PdNi5 (space group P-6m2) / HISS (remark: doubtful: the run may have ended in a false, metastable or unconverged electronic or spin state) / net magnetic moment 0.85 μB per atom
Ni8Sb (space group I4/mmm), (100) surface, 11.3 Å film / HSE12s / net magnetic moment 0.77 μB per atom
Mn2VS4 (001) (space group No. 12), thickness t = 10.4 Å / vdW-DF-cx / net magnetic moment 1.29 μB per atom
Cr3Pt5 (space group Cmmm) / HSE06 / net magnetic moment 1.35 μB per atom
Mg2CoAs2O8 (space group No. 2) / HSEsol / net magnetic moment 0.23 μB per atom
Co4Pt5Ni (110) (space group No. 123), thickness t = 3.8 Å / r²SCAN / net magnetic moment 1.19 μB per atom
Mg2TiAu3 (101) (space group No. 123), thickness t = 6.0 Å / optB86b-vdW+SOC / net magnetic moment 0.16 μB per atom
Sc2FePt, (110) slab, thickness: approx. 11 Å / r²SCAN / net magnetic moment 0.41 μB per atom
PrIrGe (space group Pnma) / HSE12s / net magnetic moment 0.67 μB per atom
Mn3CuFe2Ge6 (space group No. 12) / r²SCAN / net magnetic moment 0.88 μB per atom
FeAu2Ag6 (space group No. 2) / PBEsol / net magnetic moment 0.34 μB per atom
Ni3CoPt2 (space group Pm) / r²SCAN / net magnetic moment 0.84 μB per atom